## A15 V3Pd (Pm-3n), Si atom occupying a Pd lattice site (Si(Pd)), 12.5% Si-doped
DFT-r2SCAN results
near-Fermi-level density of states (DOS, window half-width ≈ 0.4 eV): 1.089 states/eV per atom

## 1T-niobium ditelluride, atomically thin sheet, N = 2 layers
MVS results
work function φ: 4.91 eV

## AlPSe3 (R3), atomically thin sheet, N = 2 layers
rVV10 results
remark: doubtful: the gap is so narrow that the bands may be inverted
hole eff. mass (directional harmonic avg.): 0.376 m0

## Y2Au2SiGe (Cm)
DFT-r2SCAN results
heat of formation: -0.93 eV per atom

## Sc2Bi3SbTe9 (Cm), Zr atom occupying a Bi lattice site (Zr(Bi)) (site 1 of 3), 11.1% Zr-doped
mBEEF results
net magnetic moment of the simulation cell (spin only): 1 μB
maximum local spin moment: 0.588 μB

## InAlSe3, neutral Se-site vacancy (V(Se)) (next to 1 Al) in a sheet, 45-atom host supercell
DFT-r2SCAN results
remark: doubtful
electron affinity (EA): 4.57 eV

## Rb2NaMnF6, film, in (100) orientation,, ~12 Å thick, outermost F replaced by H
HSE12 results
electron affinity (EA): 4.81 eV

## Ti3Mo5 (C2/m), (0 1 0) surface, 11.2 Å slab
SevenNet-l3i5 (machine-learned potential) results
surface formation energy: 2.18 J/m²